Calculated properties

## rhombohedral ZnInAsSe [R3m, rhombohedral], (0001)-plane biaxial strain: +1%
MACE-MPA-0 (machine-learned potential) results
ΔE vs. the undeformed cell: 1.769 meV per atom
avg. in-plane stress (+ = tension): 1.041 GPa